Calculated properties

Calculations on a neutral Co vacancy defect (next to 4 Al, 4 Co, 3 Ni and 1 Pt) in Al2NiPtCo4 in C2/m, #12 (32-atom supercell) with vdW-DF-cx yield a density of states N(E) averaged over approximately E_F ± 0.4 eV of 1.138 states/eV per atom, a spin polarisation of the electronic states near the Fermi level of -48.86 %, a total spin moment m_s of the cell of 20.14 μB and a largest local magnetic moment (spin contribution) of 1.324 μB.
With PBEsol, we obtain for a Mo-for-Mn substitution in Ni5PtFeMn in Pmmm, #47 (on 1 of 4 sublattice sites) a density of states N(E) averaged over approximately E_F ± 0.4 eV of 0.894 states/eV per atom, a spin polarisation of the electronic states near the Fermi level of -19.99 %, a total spin moment m_s of the cell of 33.2 μB and a largest local magnetic moment (spin contribution) of 3.385 μB.
With PBEsol, we obtain for a neutral Co-on-B antisite (site 2 of 2) in MgScCo4B4 in P4/mmm (40-atom cell) a density of states N(E) averaged over approximately E_F ± 0.4 eV of 0.528 states/eV per atom.
Calculations on TiCo2NiSi2 in P21/m with PBEsol yield a density of states N(E) averaged over approximately E_F ± 0.4 eV of 0.669 states/eV per atom, a Voigt–Reuss–Hill shear modulus of 80.50 GPa, an isotropic Young's modulus in the Voigt–Reuss–Hill (VRH) scheme of 213.6 GPa, a polycrystalline Poisson's ratio ν (Hill average) of 0.327, an aggregate compressional wave velocity V_P of 6.836 km s⁻¹ and a transverse elastic wave velocity in the polycrystal of 3.469 km s⁻¹.
Calculations on Pd7Nb in Fmmm, #69 with N12 (remark: doubtful) yield a density of states N(E) averaged over approximately E_F ± 0.4 eV of 0.660 states/eV per atom.
Calculations on InAuCu in Imma, #74 with vdW-DF-cx yield a density of states N(E) averaged over approximately E_F ± 0.4 eV of 0.313 states/eV per atom.
With vdW-DF-cx, we obtain for the neutral O interstitial in Al6MoZr in P4/mmm, #123 (32-atom supercell) a density of states N(E) averaged over approximately E_F ± 0.4 eV of 0.389 states/eV per atom.
Calculations on a neutral Rh-on-Ni antisite (site 3 of 3) in Fe4RhNi3 in Pmma (32-atom cell) with r2SCAN (remark: doubtful: the cells may differ in a second way, such as a distortion that only some of them made, so their differences needn't come from the stated change) yield a density of states N(E) averaged over approximately E_F ± 0.4 eV of 0.594 states/eV per atom, a spin polarisation of the electronic states near the Fermi level of -51.99 % and a total spin moment m_s of the cell of 60.07 μB.
Calculations on a Li-for-Ag substitution in AgAu3 in Cmmm, #65 (on 1 of 8 sublattice sites) with PBEsol yield a density of states N(E) averaged over approximately E_F ± 0.4 eV of 0.274 states/eV per atom.
With rev-vdW-DF2, we obtain for a neutral Ta vacancy defect (17-fold site) in Ta5BGe3 in P63/mcm, #193 (36-atom supercell) a density of states N(E) averaged over approximately E_F ± 0.4 eV of 0.408 states/eV per atom.
Calculations on WTiN2 in P3m1, #156 with rev-vdW-DF2 yield a density of states N(E) averaged over approximately E_F ± 0.4 eV of 0.577 states/eV per atom.
With LAK, we obtain for ordered NbTe1.75S0.25 in P3m1, #156 (remark: doubtful: the cells may differ in a second way, such as a distortion that only some of them made, so their differences needn't come from the stated change) a density of states N(E) averaged over approximately E_F ± 0.4 eV of 0.679 states/eV per atom.
Calculations on a Mn-for-Co substitution in NiCoTaSi3 in R3m, #160 (on 1 of 4 sublattice sites) with PBEsol yield a density of states N(E) averaged over approximately E_F ± 0.4 eV of 0.305 states/eV per atom.
With HSE06, we obtain for a Sr-for-La substitution (14-fold site) in Sn2RhLa in C2/m, #12 (on 1 of 8 sublattice sites) a density of states N(E) averaged over approximately E_F ± 0.4 eV of 0.361 states/eV per atom.
Calculations on a P-for-S substitution (next to 1 Ta and 2 V) in VWTa2S8 in Pmm2, #25 (on 1 of 16 sublattice sites) with r2SCAN+D3(BJ)-ATM yield a density of states N(E) averaged over approximately E_F ± 0.4 eV of 0.341 states/eV per atom, a spin polarisation of the electronic states near the Fermi level of 12.31 %, a total spin moment m_s of the cell of 2.991 μB and a largest local magnetic moment (spin contribution) of 1.146 μB.
With r2SCAN, we obtain for a neutral Sc vacancy defect (site 1 of 2) in InSc8S4 in I4/m, #87 (26-atom supercell) a density of states N(E) averaged over approximately E_F ± 0.4 eV of 0.694 states/eV per atom.
With SOGGA, we obtain for K substituting for La (next to 4 Cu, 10 Ge and 1 Pt) in La2PtCuGe4 in C2 (1 in 8) a density of states N(E) averaged over approximately E_F ± 0.4 eV of 0.369 states/eV per atom.
With PBEsol, we obtain for W2NbCN2 in Amm2, #38 a density of states N(E) averaged over approximately E_F ± 0.4 eV of 0.295 states/eV per atom.
With SCAN, we obtain for Al3RhNb2 in P63/mmc, #194 a density of states N(E) averaged over approximately E_F ± 0.4 eV of 0.543 states/eV per atom.
With HSE06, we obtain for a Si-for-B substitution (site 5 of 7) in B7N5P2 in R3m, #160 (3.57% Si substitution) (remark: doubtful: the cell isn't fully relaxed) a density of states N(E) averaged over approximately E_F ± 0.4 eV of 0.070 states/eV per atom.
Calculations on Hf substituting for Mo in cubic perovskite BaMoO3 in Pm-3m (1 in 8) with HSE06 yield a density of states N(E) averaged over approximately E_F ± 0.4 eV of 0.238 states/eV per atom.
With PBEsol, we obtain for the neutral H interstitial in Ag7Pd2Ca3 in C2/m, #12 (36-atom supercell) a density of states N(E) averaged over approximately E_F ± 0.4 eV of 0.394 states/eV per atom.
With HSE03, we obtain for AlGaCu in P4/nmm, #129 a density of states N(E) averaged over approximately E_F ± 0.4 eV of 0.245 states/eV per atom.
With r2SCAN+D4+SOC, we obtain for AuAg4Al in Cmmm a density of states N(E) averaged over approximately E_F ± 0.4 eV of 0.282 states/eV per atom.
Calculations on a Mg-for-Zn substitution in ZnAg4 in C2/m, #12 (on 1 of 7 sublattice sites) with vdW-DF2 yield a density of states N(E) averaged over approximately E_F ± 0.4 eV of 0.267 states/eV per atom.
With r2SCAN, we obtain for a Cl-for-Se substitution (site 5 of 5) in W3NbSe5Te3 in P1, #1 (on 1 of 10 sublattice sites) a density of states N(E) averaged over approximately E_F ± 0.4 eV of 0.332 states/eV per atom.
With GAM, we obtain for ZnAu4Sr2Ge3 in P-4m2, #115 a density of states N(E) averaged over approximately E_F ± 0.4 eV of 0.411 states/eV per atom.
With r2SCAN+D3(BJ), we obtain for a neutral Sb antisite on the Ti site in TiSbTe in C2/m, #12 (30-atom supercell) a density of states N(E) averaged over approximately E_F ± 0.4 eV of 0.357 states/eV per atom.
With PBEsol, we obtain for a neutral Ca vacancy (16-fold site) in Ca3PtZn8 in R-3m (48-atom cell) a density of states N(E) averaged over approximately E_F ± 0.4 eV of 0.419 states/eV per atom.
With r2SCAN, we obtain for the neutral He interstitial in In6Zr in Fm-3m, #225 (28-atom supercell) a density of states N(E) averaged over approximately E_F ± 0.4 eV of 0.495 states/eV per atom.
Calculations on an In-for-Ge substitution (site 1 of 3) in ordered Ge1.5Si1.5C2 in Imm2, #44 (on 1 of 15 sublattice sites) with rMS-RPBEl yield a density of states N(E) averaged over approximately E_F ± 0.4 eV of 0.115 states/eV per atom.
With BLYP, we obtain for a neutral Pt vacancy defect (site 5 of 5) in BiPt12Mg3 in P4/mmm, #123 (32-atom supercell) a density of states N(E) averaged over approximately E_F ± 0.4 eV of 0.676 states/eV per atom.